r2SCAN gives HfGe2 (Cmcm) (-3% uniaxial strain along [100]) a maximum first-shell bond length around hafnium of 3.106 angstrom and an average lateral strain of 0.884 %. r2SCAN gives HfRh5 (Cmmm) (under biaxial strain of +0.5% in the (001) plane) a maximum first-shell bond length around hafnium of 2.794 angstrom and a relative change in the (001) interplanar spacing of -0.497 %. r2SCAN gives Sc5HfN5 (C2/m) (at a pressure of 6 GPa) a maximum first-shell bond length around hafnium of 2.229 angstrom and a relative change in volume ΔV/V_0 of -2.901 %. r2SCAN gives Hf7AlC2N2 (Pmm2) (at a pressure of 16 GPa) a maximum first-shell bond length around hafnium of 2.311 angstrom and a relative change in volume ΔV/V_0 of -6.963 %. PBEsol predicts that HfZrO2Se2 (Pmm2) (at a pressure of 6 GPa) has a maximum first-shell bond length around hafnium of 1.953 angstrom and a relative change in volume ΔV/V_0 of -5.252 %. r²SCAN+D3(BJ) predicts that Ti2HfS4Se2 (Cm) (at 4 GPa) has a maximum first-shell bond length around hafnium of 2.623 angstrom and a relative change in volume ΔV/V_0 of -8.142 %. r2SCAN predicts that HfNbTaTiC4 (P-1) (under biaxial strain of -0.8% in the (100) plane) has a maximum first-shell bond length around hafnium of 2.272 angstrom and a relative change in the (100) interplanar spacing of 0.449 %. r2SCAN gives HfZr2PdNi3Sb4 (Pm) (under biaxial strain of -0.8% in the (001) plane) a maximum first-shell bond length around hafnium of 3.330 angstrom and a relative change in the (001) interplanar spacing of 0.711 %. PBEsol predicts that HfMnAu6 (C2/m) (+1.2% uniaxial strain along [010]) has a maximum first-shell bond length around hafnium of 2.944 angstrom and an average lateral strain of -0.497 %. r2SCAN gives cotunnite HfO2 (Pnma) (-3% biaxial strain in the (001) plane) a maximum first-shell bond length around hafnium of 2.499 angstrom and a relative change in the (001) interplanar spacing of 2.522 %. r2SCAN gives Hf3B4 (Immm) a maximum first-shell bond length around hafnium of 2.759 angstrom. r2SCAN predicts that HfZr2Rh3 (Immm) has a maximum first-shell bond length around hafnium of 2.725 angstrom. PBEsol predicts that Hf4Mn (Ibam) (under biaxial strain of -1% in the (001) plane) has a maximum first-shell bond length around hafnium of 3.467 angstrom and a relative change in the (001) interplanar spacing of 1.178 %. HSE06 gives Sr3Ca3HfO8 (C2/m) ([001] axis strained uniaxially by +2%) a maximum first-shell bond length around hafnium of 2.128 angstrom and an average lateral strain of -0.444 %. r2SCAN gives Sc5HfN6 (C2/m) ([100] axis strained uniaxially by -0.5%) a maximum first-shell bond length around hafnium of 2.220 angstrom and an average lateral strain of 0.094 %. r2SCAN predicts that Nb3HfO8 (Pmmm) has a maximum first-shell bond length around hafnium of 2.067 angstrom.